DFT results

| Crystal | System | Method | Remark | IS energy referenced to the separated reactants, neutral dangling bond and gas-phase H2O [eV] | Relative energy of the transition state (zero: separated neutral dangling bond and H2O gas molecule) [eV] | Final-state energy relative to the isolated neutral dangling bond and gas-phase H2O [eV] |
|---|---|---|---|---|---|---|
| a Ge dangling bond (backed by two Si and one Ge) near the interface of SiO2 on relaxed Si0.75Ge0.25(001) | 0.9 Å into the Si0.75Ge0.25 from interface 1, total charge 0, reaction: Ge• + H2O → Ge-OH + H | r2SCAN | one path at one site in one model; the released atom ends up bonded, not free; not checked against measurements | 0.08 | 0.88 | 0.18 |